Computed values

Q: What does rev-vdW-DF2 give for the reaction HfCpNCl* → HfCpCl* + N* on Hf/N-terminated HfN(100) (remark: this method missed its lab check)?
A: The barrier height from the adsorbed reactant to the transition state is 2.61 eV.

Q: What does RPBE//rev-vdW-DF2 give for the splitting of surface-bound MoF6 into adsorbed MoF5 and one fluorine adatom on the silicon-terminated (112) face of tetragonal MoSi2 precovered with 6.5 chlorine atoms per square nanometer (1.24 nm² cell) (remark: the surface itself rearranges; the layer rearranges into a higher form than its reference, and a lower one may exist; may include a further rebuilding of the surface; the reactant is unbound in this method, so this means little)?
A: The barrier height from the adsorbed reactant to the transition state is 0.13 eV.

Q: What does r²SCAN+rVV10//rev-vdW-DF2 give for the elementary step Al(CH3)2Cl* → Al(CH3)Cl* + CH3* on Al3Sc(111) (Al/Sc termination) precovered with 7.7 Br per nm² (1.16 nm² cell) (remark: the same calculation in rev-vdW-DF2 missed its lab check on clean surfaces' barriers)?
A: The barrier height from the adsorbed reactant to the transition state is 1.72 eV and the transition-state level on the energy profile, with the gas-phase reactant as zero is 1.18 eV.

Q: What does r²SCAN+rVV10//rev-vdW-DF2 give for the reaction Al(CH3)3Cl* → Al(CH3)3* + Cl* on Al-terminated NiAl(100) (remark: the same calculation in rev-vdW-DF2 missed its lab check; a bond is so stretched that an adsorbate may be little more than its pieces)?
A: The barrier height from the adsorbed reactant to the transition state is 0.00 eV.

Q: What does r²SCAN+rVV10//rev-vdW-DF2 give for the reaction Ru(Me-amd)2(CO)2* → Ru(Me-amd)(CO)2* + Me-amd* on Ru(10-15) precovered with 23.6 B per nm² (1.69 nm² cell, Me-amd: N,N'-dimethylacetamidinate) (remark: the same calculation in rev-vdW-DF2 missed its lab check on clean surfaces' barriers; the search may have missed a lower arrangement of the layer; the barrier may be too low, as DFT didn't follow the whole path)?
A: The barrier height from the adsorbed reactant to the transition state is 1.39 eV, the E_a,rev (from separately adsorbed products) is 5.82 eV and the transition-state level on the energy profile, with the gas-phase reactant as zero is -2.24 eV.

Q: What does optB88-vdW//rev-vdW-DF2 give for the reaction IrO(EtCp)* → IrO* + (EtCp)* on Ir(100) (remark: the same calculation in rev-vdW-DF2 missed its lab check; an adsorbate's ring lies on the surface, and has nearly left its metal)?
A: The barrier height from the adsorbed reactant to the transition state is 0.32 eV.

Task: estimate the optB88-vdW//rev-vdW-DF2 result for Al(C2H5)Cl2* → Al(C2H5)Cl* + Cl* on θ-CuAl2(101) (Al/Cu-terminated) (remark: the same calculation in rev-vdW-DF2 missed its lab check; the top lies below the separated reactants or products).
Answer: barrier height from the adsorbed reactant to the transition state 0.05 eV and transition-state level on the energy profile, with the gas-phase reactant as zero -1.49 eV

Task: estimate the rev-vdW-DF2 result for the reaction cyclo[C(CHC)CCHCHCH]* → cyclo[C(CH)CCHCHCH]* + C* on Al-terminated Ni2Al3(10-11) (remark: this method missed its lab check).
Answer: barrier height from the adsorbed reactant to the transition state 1.16 eV

Task: estimate the rev-vdW-DF2 result for NH2(ads) → NH(ads) + H(ads) on Ti5Si3(0001) with mixed Si/Ti termination (remark: this method missed its lab check; the program warned about an electronic state).
Answer: barrier height from the adsorbed reactant to the transition state 0.42 eV

Task: estimate the rev-vdW-DF2 result for the dissociation of adsorbed NiCl2 into adsorbed NiCl and adsorbed Cl on the Si-terminated (111) surface of NiSi2 precovered with 8.7 Cl per nm² (1.15 nm² cell) (remark: this method missed its lab check on clean surfaces' barriers; the surface itself rearranges; the saddle has no imaginary mode on a rigid slab).
Answer: barrier height from the adsorbed reactant to the transition state 0.54 eV

Q: What does r²SCAN+rVV10//rev-vdW-DF2 give for the reaction Zr(MeCp)* → Zr(cyclo[C(CH3)CHCCHCH])* + H* on Al-terminated D023-ZrAl3(110) (remark: the same calculation in rev-vdW-DF2 missed its lab check)?
A: The barrier height from the adsorbed reactant to the transition state is 1.85 eV.

Task: estimate the optB88-vdW//rev-vdW-DF2 result for Ta(CH3OH)(CH3O)2(NH2)* dissociation into Ta(CH3O)2(NH2)* + CH3OH* on the nitrogen-terminated (10-11) surface of ε-TaN (remark: the same calculation in rev-vdW-DF2 missed its lab check).
Answer: barrier height from the adsorbed reactant to the transition state 0.34 eV

Task: estimate the rev-vdW-DF2 result for the dissociation of adsorbed CH3CH2OH into CH3CHOH* and H* on Rh(111) bearing 1.3 hexafluoroacetylacetonate per nm² (1.57 nm² cell, hfac: hexafluoroacetylacetonate) (remark: this method missed its lab check on clean surfaces' barriers).
Answer: barrier height from the adsorbed reactant to the transition state 0.80 eV and E_a,rev (from separately adsorbed products) 0.75 eV

Task: estimate the rev-vdW-DF2 result for SiFI(a) → SiF(a) + I(a) on the Si-terminated (110) face of Mo5Si3 (remark: this method missed its lab check).
Answer: barrier height from the adsorbed reactant to the transition state 0.27 eV

Q: What does RPBE//rev-vdW-DF2 give for the reaction SiH3CH3* → CH3* + SiH3* on Si-terminated CoSi2(111) precovered with 3.6 CO per nm² (1.12 nm² cell) (remark: the reactant is unbound in this method, so this means little)?
A: The barrier height from the adsorbed reactant to the transition state is 2.12 eV.

Task: estimate the r²SCAN+rVV10//rev-vdW-DF2 result for the reaction Ti(cyclo[CCHCHCHCH])(CH3)2(Cp)* → Ti(CH3)2(Cp)* + cyclo[CCHCHCHCH]* on Si-terminated C49-TiSi2(021) (axes a < c < b) (remark: the same calculation in rev-vdW-DF2 missed its lab check; DFT didn't follow the whole path).
Answer: barrier height from the adsorbed reactant to the transition state 1.18 eV